First-principles data

Compound, Symmetry, System, Theory, Remark, Result
isolated B⁰–Y⁰ atom pair, -, "lowest state found, E(AB) − E(A) − E(B)", scalar-relativistic PBE0, not checked against measurements, interatomic potential at 1.5 Å 2.484 eV; interatomic potential at 1.6 Å 0.906 eV; interatomic potential at 1.8 Å -0.885 eV; interatomic potential at 2 Å -2.233 eV
"freestanding (001)-oriented HfO2 thin film 6 cation layers thick, cut from the ferroelectric orthorhombic Pca2_1 phase", -, "c as the polar axis, biaxial strain of -3%, OH⁻/H⁺ adsorbed on the positive/negative polar surfaces, 1 each per 25 Å²", one-shot HSE06 on r2SCAN+rVV10 orbitals and geometries, "not checked against measurements; rough, as the bare film leaves this phase", "reaction energy relative to the bare film per pair of charges added to the surfaces, with uptake of H2O (negative if favorable) -0.451 eV"
Ru(EtCp)2 adsorbed on amorphous SiO2 with 2.1 OSiMe3 and 2.1 OH per nm², -, "intact molecule, surface coverage 0.69 nm^-2", HSE06-D3//r2SCAN+rVV10, "not checked against measurements; one small patch, and a learned potential made the glass", adsorption energy (negative if bound) -0.92 eV
"clean Si0.75Ge0.25(001)-2×1, strained to the lattice of Si (−1.0%)", -, "reaction SiH3CH3(g) → SiH2CH3* + H* (dissociative adsorption) at the two atoms of one dimer (bare Si and bare Si), 2.36 nm² cell", RPBE//r2SCAN+rVV10, not checked against measurements; one random arrangement of the alloy, adsorption energy before reaction (negative if bound) 0.07 eV; energy of the product relative to the separated reactants -1.57 eV
the reaction hfac* + CH3OH* → Hhfac* + CH3O* on Ru(0001), -, "Hhfac: hexafluoroacetylacetone (enol), hfac: hexafluoroacetylacetonate", harmonic transition-state theory on rev-vdW-DF2, this method missed its lab check on barriers, "log₁₀(k_−1/s⁻¹), reverse step, per site with θ = 1 for each reacting adsorbate, T = 300 °C 10.9"
SiO* on Si-terminated tetragonal MoSi2(112) with O* preadsorbed at 14.5 nm⁻², -, surface cell area 1.24 nm², optB88-vdW//rev-vdW-DF2, "the same calculation in rev-vdW-DF2 missed its lab check on clean surfaces; the surface itself rearranges; the layer rearranges into a higher form than its reference, and a lower one may exist; the layer has a lower arrangement that the search missed; may include a further rebuilding of the surface", adsorption energy E_ads (negative = bound) -1.47 eV; adsorption energy penalty vs. the clean surface (positive = weaker binding) 0.85 eV
"12.5% Ce-substituted monoclinic HfO2, P21/c, with dopant layers occupying successive neighbouring cation planes perpendicular to c of the polar phase", -, "relaxed lattice, Hf28Ce4O64 simulation cell", PBEsol, -, one third of the trace of the static dielectric tensor at fixed strain 20.1; smallest principal value of εr^S (static) 17.0; intermediate principal value of the clamped static dielectric tensor 20.7; highest principal static relative permittivity at constant strain 22.7
transition state of the gas-phase protolysis Pt(MeCp)(CH3)3 + CH3CH(CH3)OH → Pt(CH3CH(CH3)O)(MeCp)(CH3)2 + CH4, -, S = 0 pathway, ωB97X-D3(BJ), -, length of the forming H–C bond 1.35 angstrom; Mayer bond order of the developing hydrogen–carbon bond 0.52
amorphous oxide with a metal composition of In:Ga:Zn = 1:3:6, -, "Ga atom (bonded to 4 O; 3.78 Å from the defect) at an O vacancy holding one H (charge -1; as H on metal; the missing O was bonded to 1 Ga and 2 Zn; nearest metals Ga at 1.5 Å, Zn at 1.7 Å, Zn at 1.8 Å, Zn at 2.7 Å and Ga at 3.3 Å)", LAK on r2SCAN geometries, "such values missed their lab check; a learned potential made the glass; metals trap two of the electrons, and in HSE06 such forms are almost never as stable as charge +1", gallium-71 quadrupolar coupling C_Q -7.8 MHz
the reaction IrCl3* + BH2* → IrCl2* + BH2Cl* on Ir(111), -, -, RPBE//rev-vdW-DF2, this method puts whole depositions too far uphill; a bond is so stretched that an adsorbate may be little more than its pieces, reaction energy for separately adsorbed reactants and products -0.23 eV
aqueous [Co(C7H6N2)(H2O)5]²⁺, -, "octahedral, quartet, ligand bound by 1 ring N, protonated at ring N; ligand, in any protonation state: benzimidazole", ωB97M-V/SMD//B3LYP-D4 with no outer waters, -, HOMO energy -8.986 eV; orbital energy of the possibly diffuse LUMO 0.411 eV; continuum solvation energy -834.8 kJ mol⁻¹; electric dipole moment μ (centre-of-mass origin) 16.55 D
low-density amorphous InGaZnO4 (5.53 g/cm³), -, "O atom (bonded to 2 In and 1 Zn at 1.97 to 2.09 Å), pristine structure from quench run 1", r²SCAN, such values missed their lab check; a learned potential made the glass, ¹⁷O quadrupole coupling C_Q (eQV_zz/h) 4.22 MHz; ηQ 0.88
a regular In-O bond near the interface of amorphous Al2O3 on amorphous In3GaZn2O8, -, "1.7 Å into the amorphous In3GaZn2O8 from interface 1, total charge 0, reaction: In-O + H2 → In-H + H-O", RPBE, one path at one site in one model; may include a change elsewhere in the stack; the end is hardly a minimum; not checked against measurements, reaction energy (negative = exothermic) 0.57 eV
gas-phase reaction TiCp(OMe)3 → Ti(OMe)3 + Cp, -, -, ωB97M-V//PBE0-D3(BJ), "not checked against measurements; unsure, as CCSD(T) disagrees", bond dissociation enthalpy at 298 K 282.5 kJ mol⁻¹; Gibbs free energy change of the reaction at 298 K and 1 bar 208 kJ mol⁻¹; Gibbs free energy change of the reaction at 500 K and 1 bar 159 kJ mol⁻¹; Gibbs free energy change of the reaction at 700 K and 1 bar 112 kJ mol⁻¹
Sr3Ti2O7 in the Ruddlesden-Popper structure, -, "(001) film clamped to the lattice of SrVO3, space group Ccce", r2SCAN+rVV10, not checked against measurements, avg. bond distance for Sr 2.671 angstrom; min. Sr bond length 2.490 angstrom; effective co-ordination number of strontium 9.8; maximum displacement of strontium atoms from their ideal sites 0.04 angstrom; avg. bond distance for Ti 1.933 angstrom; min. Ti bond length 1.911 angstrom
alpha-Al2O3, R-3c, As(O) center, DD-RSH-CAM, an unsure finite-size correction; the host's gap may be too wide; this method missed its lab check, E(5+/3+) - E_VBM 3.83 eV; E_CBM - E(5+/3+) 6.15 eV
a-In-Zn-O (In:Zn = 1:1) containing an O_i defect, -, "at a site where it rests at charge 0 as a peroxide ion, with O bonded to Zn at 1.98 Å, Zn at 2.10 Å, In at 2.62 Å, and O bonded to Zn at 2.03 Å, In at 2.11 Å", DD-PBE0, "a learned potential made the glass; not checked against measurements, and a related check on crystals missed; one site in one model", E_CBM - E(0/2-) 0.78 eV; E(0/2-) - E_VBM 1.75 eV
fcc Ir(111) / 4 atomic planes of CsCl-type NiAl(110) / fcc Ir(111) junction, -, "listed from the bottom up, matched at 13:7:13 surface cells, strained by up to 1.8%, close-packed rows parallel, the two leads twinned", r²SCAN, this method missed its lab check; an idealized interface, "adhesion strength as work of adhesion, NiAl to overlying Ir 4.32 J/m²"
aqueous oxidation of the Si-P bond of SiH2(OH)-PH2 (a cluster model of phosphorus-doped silicon) by peracetic acid, -, "3 more waters included explicitly, 1 mol dm⁻³ etchant, oxidation proceeds stepwise", PBE0-D3(BJ)/SMD//B3LYP-D4, "this method missed its lab check; B3LYP-D4 and ωB97M-V disagree, so the saddle may be misplaced", "overall free-energy barrier ΔG‡ (25 °C, largest climb from the reactants or any earlier minimum) 74.1 kJ mol⁻¹; log10(k_Eyring/s⁻¹) per bond at 25 °C with 1 mol/L etchant -0.2"
"the aqueous conversion of [WF6(H2O)] (capped trigonal prismatic, singlet) to [WF6] (octahedral, singlet)", -, balanced by liquid water, LC-ωPBE-D3(BJ)/SMD//B3LYP-D4 with no outer waters, not checked against measurements, Gibbs energy change under standard-state conditions at 25 °C -15.3 kJ mol⁻¹
gaseous BO⁺, -, "singlet, cation of: boron monoxide", ωB97X-D3(BJ), -, stockholder (Hirshfeld) charge on B 1.08 e; stockholder (Hirshfeld) charge on O -0.09 e
reaction SiHCH3* → SiCH3* + H* on Si-terminated ZrSi2(021) (axes c < a < b), -, -, RPBE//rev-vdW-DF2, not checked against measurements, reaction energy for separately adsorbed reactants and products -0.46 eV
HfSiO4, I41/amd, "N(O) center, charge state 0, total spin 1/2, point group approx. Cs", DD-PBE0 on HSE06 geometries, -, total net spin on hafnium atoms -0.01 electrons; total net spin on nitrogen atoms 0.87 electrons; total net spin on oxygen atoms 0.13 electrons; total net spin on silicon atoms 0.01 electrons
the gas-phase reaction TaF4(NEt2) → TaF4(NHEt) + C2H4, -, -, transition-state theory on CCSD(T)//PBE0-D3(BJ), not checked against measurements, log10[k∞(200 °C)/s⁻¹] -18.4; log10[k∞(300 °C)/s⁻¹] -12.7; log10[k∞(400 °C)/s⁻¹] -8.7
zinc-blende InAs, F-43m, "P on In's site, charge +2, no free-carrier scattering, 1e20 defects/cm³", PBEsol (partly with r2SCAN force constants) + T-matrix and Boltzmann transport, the same calculation in r2SCAN missed its lab check on dopants that give free carriers; the host's gap nearly or wholly closes in this functional, ⟨τph-def⁻¹⟩ at 0.5 THz (mass difference only) 0.039 ns⁻¹; ⟨τph-def⁻¹⟩ at 1 THz (mass difference only) 0.91 ns⁻¹; ⟨τph-def⁻¹⟩ at 1.5 THz (mass difference only) 13 ns⁻¹; ⟨τph-def⁻¹⟩ at 2 THz (mass difference only) 33 ns⁻¹
CH2CHCHCH2* on Rh(211), -, surface cell area 1.07 nm², optB88-vdW//rev-vdW-DF2, -, "average chemisorption or physisorption energy per adsorbate at 0.9 per nm², negative if bound -2.78 eV; average chemisorption or physisorption energy per adsorbate at 1.9 per nm², negative if bound -2.76 eV; average chemisorption or physisorption energy per adsorbate at 2.8 per nm², negative if bound -2.41 eV; average chemisorption or physisorption energy per adsorbate at 3.7 per nm², negative if bound -2.14 eV"
interstitial B atom at the (210) boundary of a Σ5 [001] symmetric tilt bicrystal of CsCl-type NiAl, -, solute concentration per unit boundary area: 5.45 nm⁻², PBEsol + Landauer transport, the same calculation in r2SCAN missed its lab check on pure metals' clean boundaries; the solute changed the boundary's structure; may not be converged, increase in resistance-area product over the clean boundary 0.194 fΩ m²; specific resistance 0.977 fΩ m²; mean reflection coefficient for electrons 50.0 %; G/A (Landauer) 0.5114 ×10¹⁵ S/m²
aqueous cleavage of the Si-N bond of Si(NH2)3-N(SiH3)2 (a cluster model of silicon nitride) by NH2OH (by its O), -, "microsolvated by 3 extra waters, 1 mol/L etchant, associative route", ωB97M-V/C-PCM//B3LYP-D4, this method missed its lab check, "Gibbs free energy of association of the separated reactants into the reactant complex at 25 °C 31.5 kJ mol⁻¹; first transition-state free energy referenced to the reactants at infinite separation (silicon–oxygen bond formation, 25 °C) 85.5 kJ mol⁻¹; free energy of intermediate 1 (adduct) at 25 °C with respect to the separated reactants 19.0 kJ mol⁻¹; ΔG‡(TS2, H transfer) measured from the separated reactants at 25 °C 45.1 kJ mol⁻¹; Gibbs free energy change from the separated reactants to the second intermediate, an adduct, at 25 °C 44.7 kJ mol⁻¹; G(TS3, Si-O forming) − G(separated reactants) at 25 °C 77.9 kJ mol⁻¹"
(W_Ga + F) near the a-SiO2/a-InGaZnO4 interface (model 2), -, "z = 2.5 Å into amorphous InGaZnO4, with z = 0 at interface 1", HSE06, one site in one model, "total spin magnetization in charge state +1 1 μB; peak single-atom spin from Hirshfeld population analysis, on W, in the +1 charge state 0.77 μB"
ordered Hf0.5Zr0.5O2, Pc, "Cu(Hf) center, polar orthorhombic phase, Hf and Zr in alternate (001) planes, charge -2, spin 1/2, about C1 symmetry, nucleus: O with 1 Cu at 1.99 Å, 1 Hf at 2.08 Å and 1 Zr at 2.09 Å, 1.99 Å from the atom with the most spin, mean of 2 alike", HSE06, -, smallest-magnitude principal value of the ¹⁷O hyperfine tensor -28.6 MHz; ¹⁷O A-tensor eigenvalue of intermediate magnitude -29.0 MHz; ¹⁷O principal hyperfine coupling constant (largest in magnitude) -60.4 MHz; core correction A1c to the ¹⁷O Fermi-contact hyperfine coupling 7.96 MHz
aqueous reaction of OH⁻ and N(CH3)4⁺ with Si(NH2)3-NHSiH3 (a model cluster for Si3N4) that breaks the Si–N bond, -, "3 additional explicit water molecules, 1 M preassociated etchant, associative pathway", r2SCAN-D4/SMD//B3LYP-D4, this method missed its lab check, "G_rel of the 4th intermediate (adduct, 25 °C, separated reactants as reference) 45.7 kJ mol⁻¹; free energy of TS5 (Si-N bond breaking) at 25 °C with respect to the separated reactants 54.8 kJ mol⁻¹; free energy of the product complex with respect to the isolated reactants at 25 °C -29.4 kJ mol⁻¹"
SiClCH3(ads) → SiCH3(ads) + Cl(ads) on Si-terminated IrSi(011) (axes b < a < c), -, -, optB88-vdW//rev-vdW-DF2, not checked against measurements, reaction energy for separately adsorbed reactants and products 0.05 eV